PBEsol run on CdSiBr6 [R-3, #148] (remark: without LO-TO splitting) finished: highest Γ-point phonon frequency = 307 cm-1
rVV10 run on C2H5Cl [P21/c, #14] (remark: without LO-TO splitting) finished: highest Γ-point phonon frequency = 3082 cm-1
PBEsol run on intermetallic CrPd2Ag [P4/mmm, #123] (remark: without LO-TO splitting) finished: highest Γ-point phonon frequency = 224 cm-1
r2SCAN run on intermetallic ReRuFeAl [F-43m, #216] (remark: doubtful; without LO-TO splitting) finished: highest Γ-point phonon frequency = 320 cm-1
MACE-MPA-0 (machine-learned potential) run on MoRu2Ni [P4/mmm] (remark: without LO-TO splitting) finished: highest Γ-point phonon frequency = 184 cm-1
SevenNet-0 (machine-learned potential) run on cesium lanthanum lead oxide (CsLaPb2O6) [P4/mmm, #123] (remark: without LO-TO splitting) finished: highest Γ-point phonon frequency = 534 cm-1
PBEsol run on MgAg2MoSe4 [I-4] (remark: not the ground state; without LO-TO splitting) finished: highest Γ-point phonon frequency = 275 cm-1
MACE-MPA-0 (machine-learned potential) run on ScAg3As2O8 [C2/m, #12] (remark: without LO-TO splitting) finished: highest Γ-point phonon frequency = 829 cm-1
PET-OMAD-S (machine-learned potential) run on beryllium mercury zinc sulfide (BeHgZn2S4) [R3m, #160] (remark: without LO-TO splitting) finished: highest Γ-point phonon frequency = 593 cm-1
SevenNet-l3i5 (machine-learned potential) run on InBr2I [P63/mmc, #194] (remark: doubtful: it relaxed to a cell whose proportions differ from the given one's by over 8%; without LO-TO splitting) finished: highest Γ-point phonon frequency = 160 cm-1
PBEsol run on intermetallic FeCo2Ni2 [R3m, #160] (remark: without LO-TO splitting) finished: highest Γ-point phonon frequency = 293 cm-1
PET-MAD-S 1.6 (machine-learned potential) run on cadmium mercury zinc telluride (Cd3Hg2ZnTe6) [Cm, #8] (remark: without LO-TO splitting) finished: highest Γ-point phonon frequency = 169 cm-1
PBEsol run on Sc4Bi2PSe [P4/mmm, #123] (remark: without LO-TO splitting) finished: highest Γ-point phonon frequency = 270 cm-1
PBEsol run on intermetallic Ca3Ag2Al [P4/mmm, #123] (remark: without LO-TO splitting) finished: highest Γ-point phonon frequency = 221 cm-1
PBEsol run on intermetallic Ru4Co2NiAl7 [C2/m, #12] (remark: without LO-TO splitting) finished: highest Γ-point phonon frequency = 379 cm-1
PET-MAD-S 1.6+D3(BJ) (machine-learned potential) run on Sc3CuSiSe7 [P63, #173] (remark: without LO-TO splitting) finished: highest Γ-point phonon frequency = 431 cm-1